DFT results

PET-OMAD-S (machine-learned potential) predicts that LaAgCdAs2 (P3m1) (remark: without LO-TO splitting) has a highest optical phonon frequency at Γ of 178 cm^-1.

HSE06 gives RbBrF2 (P63/mmc) ((0001)-plane biaxial strain: +1%) a mean atomic volume of 28 Å³/atom.

CHGNet 0.3.0 (machine-learned potential) gives rock salt lanthanum monoxide (Fm-3m) ((001)-plane biaxial strain: -3%) a mean atomic volume of 17 Å³/atom.

r2SCAN+rVV10 gives In6P2As3Sb (Pmm2) a heat of formation of -0.3 eV/atom.

WC gives Mo2Al3 (Fdd2) a calculated band-gap energy of 0.0 eV.

SG4 gives Ta3Ga (Pm-3n) a mean atomic volume of 17 Å³/atom.

r2SCAN gives Ti2Ru3Sn (P-3m1) (on the lattice of Sc2Ru3Sn) a calculated min. direct gap of 0.550 eV.

PET-OMat-S (machine-learned potential) gives LaPdAs (F-43m) a B_0 of 86 GPa.

TM gives LuAu2In (Fm-3m) a mean density of states in a window of roughly ±0.2 eV centred on E_F of 0.401 states/eV per atom and an avg. Fermi velocity v_F of 8.617 10⁵ m/s.

SevenNet-0 (machine-learned potential) gives Sc4P3Se (I4/mmm) a polycrystalline shear modulus in the Voigt-Reuss-Hill approximation of 47.28 GPa, an isotropic Young's modulus in the Voigt–Reuss–Hill (VRH) scheme of 120.2 GPa, a C11 of 185.7 GPa, a C12 of 37.16 GPa, a C13 of 37.34 GPa and a C33 of 192.2 GPa.

r2SCAN gives PtRhCu6 (P4/mmm) a phonon contribution to the basal-plane electrical resistivity at 300 K of 7.557 micro-ohm cm, a phonon-limited resistivity along the c axis at 300 K of 7.073 micro-ohm cm, an e-ph coupling constant of 0.227 and an electron mean free path at 300 K of 13.71 nm.

HSE06 gives aluminum monoxycarbide (I-42d) a calculated min. direct gap of 3.300 eV.

HSE06 gives NbNiCu (I4mm) a heat of formation of 0.0 eV/atom.

PBEsol predicts that ZrZnAg (P4/nmm) (remark: without LO-TO splitting) has a highest optical phonon frequency at Γ of 194 cm^-1.

r2SCAN predicts that ordered Ga0.25In0.75N (R-3m) has a mass density of 8.232 g/cm3, a mean nearest-neighbour distance of 2.263 Å, a lattice parameter a of 3.222 Å, a lattice constant c of 31.65 Å and an In-site bond length averaged over the 6 nearest neighbours of 2.311 Å.

r2SCAN gives Ti6PdSn (Pm-3) a polycrystalline longitudinal sound velocity of 5.836 km s⁻¹, a transverse elastic wave velocity in the polycrystal of 3.133 km s⁻¹ and a Debye temperature (elastic) of 405.7 K.